| compound | symmetry | system | method | remark | total magnetic moment per atom [μB/atom] |
|---|---|---|---|---|---|
| tetrataenite (NiFe) | - | (110) surface, t_film = 10.7 Å | rVV10 | - | 1.62 |
| Ru (elemental ruthenium) | - | thin (0001)-oriented layer, ≈8 Å thick, Ru → Fe substitution at the outermost Ru sites | vdW-DF | - | 1.17 |
| CaMn2Pb2 | I4/mmm, #139 | - | PBE | not the ground state | 1.48 |
| RuCoNi | P3m1, #156 | (11-20) surface, t_film = 3.8 Å | r2SCAN | - | 1.20 |
| O1-cobalt(IV) oxide | P-3m1, #164 | 2D sheet, 3 monolayers | LDA | - | 0.26 |
| PtNi5 | Cmmm, #65 | (100) surface, t_film = 5.4 Å | PBE | - | 0.67 |
| Co2Pd | Immm, #71 | (100) surface, t_film = 5.2 Å | PBEsol | - | 1.37 |
| hcp nickel | P63/mmc, #194 | (11-20) surface, t_film = 5.0 Å | PBE | - | 0.70 |
| CrBr3 (chromic bromide) | R-3, #148 | 2D sheet, 3 monolayers | PBE | - | 0.75 |
| NiAg | Pm-3m | (110) surface, 12.7 Å film | PBE | - | 0.19 |
| MnCu5 | P2/m, #10 | (001) surface, t_film = 6.3 Å | LDA (VWN) | - | 0.64 |
| Heusler VCo2Al | - | (110) surface, t_film = 4.0 Å | WC | - | 0.00 |
| CaMgTi4O8 | Amm2 | - | PBEsol | - | 0.00 |
| Pt2Ni2Pd | Cm | - | LDA | - | 0.44 |
| CoRu | P4/mmm, #123 | - | LDA | doubtful | 0.00 |
| CoAg | R-3m, #166 | (10-10) surface, t_film = 6.3 Å | LDA | - | 0.87 |